Simulation summary

With DFT (r2SCAN), we obtain for In3GaP4 in R3m a density of 4.590 g/cm³, a mean distance to the nearest neighbour of 2.478 Å, a lattice constant a of 4.095 Å, a lattice constant c of 40.22 Å and a mean distance from the P site to its 4 nearest neighbours of 2.510 Å. Calculations on B2CSe in P3m1 (on the lattice of B2CS) with LAK yield a calculated band gap of 0.47 eV. With PET-MAD-S 1.6 (machine-learned potential), we obtain for AlB4P5 in R3m a lowest optical phonon at the zone centre (negative if imaginary) of 99.70 cm⁻¹. With PW91, we obtain for MgCdZn2O4 in Pm (remark: doubtful: it includes the strain energy of another functional's geometry) an energy of formation of -1.65 eV/atom.